DFT results

alpha-quartz GeO2 [P3121], Al on Ge's site next to Hf on Ge's site, charge 0, spin 1/2, about C1 symmetry, nucleus: O with 1 Al at 1.81 Å and 1 Hf at 2.03 Å, with the most spin
functional: hybrid DFT (HSE06)
remark: HSE06, which gave the structure, may spread the hole too far
isotropic ¹⁷O hyperfine constant A_iso: -42.4 MHz
anisotropic part b of the ¹⁷O hyperfine interaction (A∥ = a_iso + 2b): -105 MHz
electric quadrupole interaction constant eQV_zz/h of O-17: -12.3 MHz
nuclear quadrupole coupling asymmetry η: 0.23
net unpaired spin inside the atomic Voronoi polyhedron: 0.703 electrons
spin-up minus spin-down s occupation in the atom's PAW sphere: 0.010 electrons

diffusion of the pair of substitutional C and a vacancy on N sites along the Σ13 (510)[001] symmetric tilt grain boundary in rock-salt TiN
functional: RPBE
remark: not checked against measurements
ΔE_m ([001]): 2.52 eV
ΔE_m ([1-50]): 3.60 eV
lowest-direction migration energy relative to bulk: -1.61 eV
migration barrier in the easiest direction minus the bulk's, plus the segregation energy: -1.73 eV

wurtzite ZnO, Te at the O position, M_tot = 0 μ_B at q = +4, M_tot = 1 μ_B at q = +3, metastable state at q = +3
functional: HSE06 + one-dimensional multiphonon theory
remark: the same atoms are lower as another defect; a lower electronic state was found; one charge is never the lowest (negative U); an unsure charge correction; one vibration describes it poorly; from an extrapolated curve; other routes probably dominate; such values missed their lab check badly, and real capture can be far faster
electron capture cross-section σ_n at 300 K via direct multiphonon emission, defect charge q = +4 before capture: 7e-19 cm²
electron capture cross-section σ_n at 150 K via direct multiphonon emission, defect charge q = +4 before capture: 4.2e-19 cm²
electron capture cross-section σ_n at 450 K via direct multiphonon emission, defect charge q = +4 before capture: 1.7e-18 cm²
direct multiphonon electron capture coefficient at 300 K for the defect in charge state +4: 1.6e-11 cm³/s
E_a of the electron capture cross section around 300 K, defect initially in charge state +4: 0.04 eV

reaction Co(acac)3(g) + 2 SiH3CH3(g) → CoSi2(s) + 11/5 CH2CCCCH2(g) + 6 CO(g) + 121/10 H2(g), acac: acetylacetonate
functional: ωB97M-V with measured sublimation enthalpies and rev-vdW-DF2's formation energy of the solid
remark: this method missed its lab check
298 K reaction enthalpy: 15.30 eV

MoOBr adsorbed on Mo/Si-terminated tetragonal MoSi2(110)
functional: detailed balance with unit sticking on RPBE//rev-vdW-DF2
remark: the same calculation in rev-vdW-DF2 missed its lab check on binding energies
log10 of the desorption rate constant in s⁻¹ at 200 °C: -24.4
log10 of the desorption rate constant in s⁻¹ at 300 °C: -16.9
log10 of the desorption rate constant in s⁻¹ at 400 °C: -11.7

ordered Hf0.5Zr0.5O2 [Pc, No. 7], C at the O position, O position, neighbour shell 2 Hf + 2 Zr averaging 2.19 Å, spin moment 0 μB at q = +2, 1 μB at q = +1, metastable at q = +2
functional: hybrid DFT (HSE06)
remark: one charge is never the lowest (negative U); the host also self-traps holes; such energies were too low in their lab check
vertical emission energy for radiative hole capture at charge state +1: 1.41 eV
optical ionization energy (vertical) for hole detrapping from charge +2: 4.12 eV

w-AlN, Ni at the Al position, charge +1, spin 1, about C3v symmetry, nucleus: Ni with 4 N at 1.89 to 1.93 Å, part of the defect and with the most spin
functional: hybrid DFT (HSE06)
remark: transition-metal guests' couplings missed their lab check; may be spin-contaminated; much of the isotropic part may be the PAW potential's error; the orbital term is left out, and may be large
smallest-magnitude principal value of the ⁶¹Ni hyperfine tensor: 19.2 MHz
principal component of A(⁶¹Ni) with the second-largest absolute value: 19.2 MHz
⁶¹Ni A-tensor principal value of greatest magnitude: 100 MHz
core-polarisation contribution to a_iso(⁶¹Ni): 74.6 MHz

perovskite cell of 8 BaTiO3 units with co-substitution of 2 Ba by Bi and 2 Ti by Sc, Cm (No. 8), one SQS, σ_ij = 0
functional: r2SCAN+rVV10
remark: not checked against measurements
calculated E_g: 2.90 eV

α-cristobalite SiO2(101) with a single-silanol density of 4.9 nm⁻², band of the bend of OH bonded to Si (mixed with the Si-O stretch of OH bonded to Si; motion of the slab's own bonds; the lower in wavenumber of 2 such; 2 modes per cell) at the reacting site after the step La-O-H* + HfCl4 → La-O-HfCl3* + HCl (earlier: LaCp3 binds at O-H and loses Cp as CpH, then H2O replaces the grafted group's Cp with OH, releasing CpH (twice)), 1.6 nm² surface cell
functional: r2SCAN+rVV10
remark: such values missed their lab check in r2SCAN+rVV10; the product may have lower forms; less sure, as it couples to atoms that were held
lowest harmonic frequency in the band: 851 1/cm
harmonic wavenumber of the highest mode in the band: 884 1/cm

(2×1) phase of Br-covered Si(001), neutral Al atom on Si's site, 2.36 nm² supercell
functional: RPBE//r2SCAN+rVV10
remark: r2SCAN+rVV10 missed its lab check
E_seg(9→6), negative = favourable: -0.03 eV
E_seg from the 9th to the 1st (top) atomic layer with that site's Br going to the gas as ½ Br2, negative if favorable: 0.59 eV

4H-SiC, B at the Si position adjacent to Sc at the Si position, 4H polytype, charge -1, spin 1/2, on the hexagonal site of Si and the quasi-cubic site of Si, about Cs symmetry, nucleus: Si with 4 C at 1.87 to 1.90 Å, 1.88 Å from the atom with the most spin, mean of 2 alike
functional: hybrid DFT (HSE06)
remark: the isotropic part lacks core polarization
isotropic hyperfine constant a(²⁹Si): 30.2 MHz
axial component b of the ²⁹Si hyperfine tensor (A∥ = a + 2b): 0.36 MHz

orthorhombic perovskite PbZrO3 [Pbam, No. 55], Cu interstitial
functional: DFT (r2SCAN)
remark: a lower state may be missing; the spin is unsure
unpaired electron count at charge +3: 0.0
unpaired electron count at charge +2: 1
unpaired electron count at charge +1: 0.0
unpaired electron count at charge -1: 0.0
on-site magnetic moment of Cu in the +2 charge state, integrated over the PAW sphere: 0.55 Bohr magnetons

adsorbate-free Si(111)-2×2 surface with adatoms, band of the umbrella of GeH3 bonded to Si (2 modes per cell) at the reacting site after the step Ge2H6(g) → GeH3* + GeH3* (at an adatom and the nearest rest atom (bare Si and bare Si)), 1.5 nm² surface cell
functional: rev-vdW-DF2
remark: the product may have lower forms
intensity-weighted band center in the harmonic approximation: 749 1/cm

reaction of HCl with Ti(OH)F2–OTi(OH)3 (model compound for TiO2) that cleaves the Ti–O linkage in aqueous solution, 3 additional explicit water molecules, 1 M preassociated etchant, incoming ligand binds to the metal first
functional: r2SCAN-D4/SMD//B3LYP-D4
remark: this method missed its lab check; includes the metal's uptake of water; the metal may hold too few waters; forms with a further bridge, which can be much lower, were left out
Gibbs free energy of the reactant complex relative to the separated reactants at 25 °C: -38.9 kJ/mol
ΔG(separated reactants → intermediate) at 25 °C, with the bond still intact and a new ligand other than water on the metal: -12.3 kJ/mol
G_rel(TS2) at 25 °C (Ti–O bond rupture, isolated reactants = 0): 1.9 kJ/mol
Gibbs free energy of the product complex relative to the separated reactants at 25 °C: -16.9 kJ/mol

hydroxylated α-Al2O3(1-102), with 4.1 terminal OH and 4.1 bridging OH per nm², after replacing 8.2 OH per nm² by F, 1.22 nm² supercell
functional: r2SCAN+rVV10
remark: a rebuilt layer, which a real surface needn't reach; from a provisional projection; the starting surface has a lower form
average ICOHP of uncleaved aluminum–oxygen back bonds before the surface is modified (raised surface Al with 3 added F attached): -4.45 eV
average ICOHP(Al–O) after modification over the back bonds that remain intact for a lifted surface Al bound to 3 added F: -6.30 eV

clean β-Ga2O3 (010) surface, ordered monolayer of the amine C18H39N (R-NH2 → RNH2*, R = octadecyl)
functional: optB88-vdW on rev-vdW-DF2 geometries
remark: not checked against measurements; the uncoated surface has a lower, rebuilt form; a small difference, which magnifies errors; at one density or more, includes a rearrangement of the surface
grafting energy per additional molecule between grafting densities of 1.46 and 2.91 nm⁻² (negative = favourable): -3.4 eV
grafting energy per additional molecule between grafting densities of 2.91 and 4.37 nm⁻² (negative = favourable): -3.6 eV